Task: estimate the r2SCAN+rVV10//rev-vdW-DF2 result for the reaction Mo(CO)2(NO)* → Mo(CO)(NO)* + CO* on Mo(321) (remark: this method puts whole depositions too far uphill).
Answer: reaction energy for separately adsorbed reactants and products 0.01 eV

Q: What does r2SCAN+rVV10//rev-vdW-DF2 give for the decomposition of surface-bound CHCCHCCCH to surface-bound CHCCCHCC and hydrogen adatom on Ru(10-11) (remark: not checked against measurements)?
A: The reaction energy for separately adsorbed reactants and products is -0.15 eV.

Task: estimate the r2SCAN+rVV10//rev-vdW-DF2 result for the reaction SiHCl* → SiH* + Cl* on Rh(111) (remark: not checked against measurements; the slab's lower magnetic state isn't used).
Answer: reaction energy for separately adsorbed reactants and products -0.61 eV